With MACE-MPA-0+D3(BJ) (machine-learned potential), we obtain for C₂H₆Hg₂O₆S₂ (C2/c) a lowest zone-centre optic mode frequency (negative when imaginary) of 28.53 cm⁻¹.

With PET-OMat-S (machine-learned potential), we obtain for ZnNi5 (P-62m) a lowest zone-centre optic mode frequency (negative when imaginary) of 126.8 cm⁻¹.

Calculations on Be4HgTe5 (I-4m2) with GFN1-xTB (tight binding) yield a lowest zone-centre optic mode frequency (negative when imaginary) of 51.70 cm⁻¹.

Calculations on LaNa₃Se₃ (R3̄) with PET-OMAD-S (machine-learned potential) yield a lowest zone-centre optic mode frequency (negative when imaginary) of 39.67 cm⁻¹.

With SevenNet-l3i5 (machine-learned potential), we obtain for Au₆CuIn₂ (C2/m) a lowest zone-centre optic mode frequency (negative when imaginary) of 27.51 cm⁻¹.

Calculations on GdHS (P6̄m2) with r²SCAN yield a lowest zone-centre optic mode frequency (negative when imaginary) of 226.7 cm⁻¹.

Calculations on Al₅FeY₃ (P6̄2m) with SevenNet-l3i5 (machine-learned potential) (remark: not the ground state) yield a lowest zone-centre optic mode frequency (negative when imaginary) of 95.50 cm⁻¹.

Calculations on Cd₃S₃TeZn (P3m1) with PBEsol yield a lowest zone-centre optic mode frequency (negative when imaginary) of 24.18 cm⁻¹.

With PET-MAD-S 1.6+D3(BJ) (machine-learned potential), we obtain for Ag₂Cl₆Sn (R3̄) a lowest zone-centre optic mode frequency (negative when imaginary) of 32.15 cm⁻¹.

Calculations on Ga₄La₃ (Immm) with MACE-MPA-0 (machine-learned potential) yield a lowest zone-centre optic mode frequency (negative when imaginary) of 49.10 cm⁻¹.

Calculations on C14H12F4At2N2 (P21/c) with rVV10 yield a lowest zone-centre optic mode frequency (negative when imaginary) of -77.96 cm⁻¹.

With PBEsol, we obtain for BaCu₂S₂ (I4/mmm) (uniaxially strained by -0.75% along [110]) a lowest zone-centre optic mode frequency (negative when imaginary) of 72.97 cm⁻¹.